Compound  Space group  System  Functional  Remark  Result  experimental value
ScGaN2  R-3m  -  TPSS  -  mean atomic volume 10.6 Å³/atom  -
rock-salt ScAs  Fm-3m  -  r²SCAN  -  bulk elastic modulus 92 GPa  -
Al₄Te₂SeS  P3m1, No. 156  +2% uniaxial strain along [1-100], other dimensions held  HSE06@PBE  -  computed electronic band gap 1.47 eV  -
ZnHfO3  Cm  -  SevenNet-l3i5 (machine-learned potential)  -  ΔHf -2.51 eV per atom  -
wurtzite MgTe  P63mc  at 6 GPa  GW (G0W0 from LDA)  -  computed minimum direct band gap 4.102 eV  MgTe (β, wurtzite, P63mc) at ambient pressure: band gap = 3.49 eV (direct)
Ag2In  Cm  -  r²SCAN  -  density of states within about 0.2 eV of the Fermi energy 0.232 states/eV per atom  -
NaScPBr  R3m, No. 160  -  GGA-PBE  -  computed minimum direct band gap 2.220 eV  -
TiSi₄C₅  R3m, No. 160  -2.4% biaxial strain in the (11-20) plane  MACE-MPA-0 (machine-learned potential)  -  strain energy Es 16.38 meV/atom; ⟨σ∥⟩ (tension positive) -9.980 GPa  -
KLiAgI₃  Pmm2, No. 25  -  PET-MAD-S 1.6 (machine-learned potential)  -  mean atomic volume 35.6 Å³/atom  -
FeSi-type RuSi  P213  -  GGA-PBEsol  doubtful: the gap is so narrow that the bands may be inverted  CBM effective mass 0.92 m_e  -
MgZn₂SSe₂  P3m1, No. 156  -  GGA-PBEsol  -  mean atomic volume 22.5 Å³/atom  -
Mg3O2Te  P-3m1  -  revTPSS  -  ΔHf -1.70 eV per atom  -
HgBr2  -  sheet  GGA-PBE  without LO-TO splitting  highest optical phonon frequency at Γ 156 cm-1  -
ZrS₂  -  isolated sheet  PET-MAD-S 1.6 (machine-learned potential)  -  mean 2D Young's modulus 73.63 N/m  -
HfWCSn  R3m, No. 160  -  r²SCAN  -  density of states within about 0.2 eV of the Fermi energy 0.480 states/eV per atom; mean Fermi velocity ⟨vF⟩ 5.042 10⁵ m/s  -
LaYAl₂O₆  I-42m, No. 121  -  GGA-PBEsol  -  CBM effective mass 0.64 m_e  -
BaMn₂SnO₆  P4/mmm, No. 123  -  GGA-PBEsol  -  mean atomic volume 11.3 Å³/atom  -
NbTiMo₂  Fm-3m, No. 225  on the lattice of NbWMo2  rSCAN  -  density of states within about 0.2 eV of the Fermi energy 1.077 states/eV per atom; mean Fermi velocity ⟨vF⟩ 5.150 10⁵ m/s  -
Si₃CGe₂  P3m1, No. 156  -  GFN1-xTB (tight binding)  -  mean atomic volume 18.9 Å³/atom  -
Cu₂SnSiO₄  P-3m1, No. 164  -  rVV10  -  computed electronic band gap 0.00 eV  -
ordered Ti₀.₅Zr₀.₅O₂  Pmmn, No. 59  -  LDA  doubtful  direction-averaged hole mass mh (harmonic mean) 1.558 m_e  -
ScPdZnAl  F-43m, No. 216  -  GGA-PBE  -  density of states within about 0.2 eV of the Fermi energy 0.430 states/eV per atom; mean Fermi velocity ⟨vF⟩ 5.352 10⁵ m/s  -
SnPt₃S₈  -  isolated sheet  HSEsol  -  electron affinity χ 4.61 eV  -
Sr₂HfLaO₆  Fm-3m, No. 225  -  SevenNet-l3i5 (machine-learned potential)  -  mean atomic volume 16.9 Å³/atom  -